We ran PET-OMat-S (machine-learned potential) on ZrNiAuSi2 in I-4m2, no. 119 and found that its average volume per atom is 15.5 Å^3/atom.
When TaNbMo6 in P4/mmm, no. 123 (1:1 superlattice) is calculated with r²SCAN, the average volume per atom is 16.2 Å^3/atom.